formula & symmetry & case & theory & remark & result \\
\hline
diamond (carbon) & - & Be-vacancy complex, charge -3, spin 1/2, about Cs symmetry, nucleus: C with 4 C at 1.54 to 1.56 Å, 2.48 Å from the atom with the most spin, mean of 2 alike & hybrid DFT (HSE06) & - & isotropic ¹³C hyperfine coupling constant 17.4 MHz; anisotropic ¹³C HFC A_aniso (A∥ = A_iso + 2A_aniso) 2.28 MHz; integrated spin magnetization in the atom's Voronoi volume 0.017 electrons; s-projected spin magnetization within the atom's PAW sphere 0.003 electrons; p-orbital spin population in the atom's PAW sphere 0.011 electrons \\
bixbyite indium(III) oxide & - & pair made of a missing In atom and Mg substituting for In, In sites with 6 O ligands, mean bond length 2.18 Å, and 6 O ligands, mean bond length 2.19 Å, net spin moment 3 μB when the charge is +1 and 2 μB when it is 0 & r2SCAN + one-dimensional multiphonon theory with HSE06 coupling & the same atoms are lower as another defect; from an extrapolated curve; other routes probably dominate; such values missed their lab check badly, and real capture can be far faster & σ_n(T = 300 K) for direct multiphonon capture of an electron at a defect of charge +1 4.7e-20 cm² \\
monoclinic HfO2(-111) with a hydroxylated surface: terminal OH 2.3 nm⁻², bridging OH 2.3 nm⁻², H2O 2.3 nm⁻² & - & reaction O-H* + SiH3(NiPr2) → O-SiH3* + HNiPr2 (first ligand exchange), surface cell area 1.31 nm² & r2SCAN+rVV10 & this method missed its lab check on barriers; a higher saddle may lie on the way & activation energy from the adsorbed state 0.24 eV; transition-state energy relative to the separated reactants -0.53 eV \\
clean m-ZrO2(-111) & - & N atom (in C2H6N; bonded to 2 C, and to Zr of the surface; N-C 1.44 to 1.45 Å, N-surface Zr 2.09 Å) of the adsorbed product of the step Hf(NMe2)3* → Hf(NMe2)2* + NMe2* (earlier: Hf(NMe2)4 dissociates at its bond to NMe2), 0.75 nm⁻² coverage & r2SCAN on r2SCAN+rVV10 geometries & the product may have lower forms & Bader charge on N in the ground state -1.29 e; N Bader charge (core-hole state, incl. hole charge) -1.20 e; gain in QTAIM electron population of the adsorbate due to the core hole (exaggerates the charge transfer) 0.30 \\
MnCl2(10-14) & - & reaction Mn* + Cl* + CH3OH(g) → Mn(OCH3)* + HCl(g) at a top Mn atom (originally bonded to 5 Cl), 1.58 nm² cell & r2SCAN+rVV10 & not checked against measurements & ΔE_uptake of the ligand 0.45 eV \\
niobium diboride & P6/mmm & Ta substituting for Nb & optB86b-vdW on r2SCAN geometries & not checked against measurements & solution energy of Ta relative to bulk Ta and bulk Nb 0.20 eV \\
a shorted capacitor of wurtzite Al0.67Sc0.33N (0001) between Pt(111) electrodes & - & 8 cation planes thick, ordered alloy with zigzag chains of the rarer cation, fcc Pt strained to fit the film, abrupt single-domain model, with Ga in place of all the outermost cations at its top interface, polarized toward the top interface, planes counted from the interface that the polarization points away from & r2SCAN+rVV10 & not checked against measurements & layer-projected DOS at the Fermi energy, cation layer 1 0.021 per eV per cation; layer-projected DOS at the Fermi energy, cation layer 2 0.0026 per eV per cation; layer-projected DOS at the Fermi energy, cation layer 3 0.00034 per eV per cation; layer-projected DOS at the Fermi energy, cation layer 4 9.7e-05 per eV per cation; layer-projected DOS at the Fermi energy, cation layer 5 0.00042 per eV per cation; layer-projected DOS at the Fermi energy, cation layer 6 0.00069 per eV per cation \\
Co solute atom at the Σ3 (112) symmetric tilt grain boundary about [1-10] in fcc Rh & - & 0.71 nm² per solute atom & DFT (r2SCAN) & only its sign was checked against measurements & ΔW_sep per solute atom (Rice-Wang), as-cleaved solute site, negative for embrittlement -0.10 eV; ΔW_sep (solute at its as-cleaved surface site) -0.02 J/m² \\
InN (space group P63mc) with 2.78% Ge occupancy of the In sites (8.9×10²⁰ Ge atoms per cm³) & - & neutral dopants in a periodic supercell, undoped r2SCAN lattice parameters, without SOC & TASK on r2SCAN geometries & not checked against measurements & Fermi level position above the CBM (pristine host, same electron density, compensating jellium) 1.546 eV \\
reaction of H2O with Si(OH)3(SiF3) in water to give SiH(OH)3 and SiF3(OH) & - & 1 molar in pure water, molecules treated as undissociated, explicit solvent omitted & PBE0-D3(BJ)/SMD//B3LYP-D4 & checked against only a few measurements & ΔG_rxn at 25 °C -118.0 kJ/mol \\
a-Al2O3/(-201) β-Ga2O3 heterostructure & - & O atom (bonded to 3 Ga at 1.88 to 1.91 Å; 2.7 Å from the defect's centre; 1.0 Å into the β-Ga2O3 from the interface) at interstitial H (charge -1; 1.1 Å into the amorphous Al2O3 from the interface) in a stack & PBEsol ΔSCF on HSE06 geometries & atoms' shifts narrowly missed their lab check; one small model of the interface; the glass has partly ordered & ΔE_B(O 1s) relative to the mean line in defect-free β-Ga2O3 -0.84 eV; initial-state part of the O 1s shift (relative to the mean line inside the β-Ga2O3 without the defect) -1.04 eV; final-state (screening) part of the O 1s shift (relative to the mean line inside the β-Ga2O3 without the defect) 0.20 eV \\
gaseous SiH2(NCMe) & - & name: (acetonitrile)dihydridosilicon & G0W0@ωB97X-D3(BJ)//ωB97X-D3(BJ) & - & vertical ionization energy from occupied level 1 (counted from the HOMO, degenerate levels as one) 7.4 eV; vertical ionization energy from occupied level 2 (counted from the HOMO, degenerate levels as one) 10.5 eV; vertical ionization energy from occupied level 3 (counted from the HOMO, degenerate levels as one) 13.5 eV; vertical ionization energy from occupied level 4 (counted from the HOMO, degenerate levels as one) 14.1 eV; vertical ionization energy from occupied level 5 (counted from the HOMO, degenerate levels as one) 17.2 eV; vertical ionization energy from occupied level 6 (counted from the HOMO, degenerate levels as one) 17.7 eV \\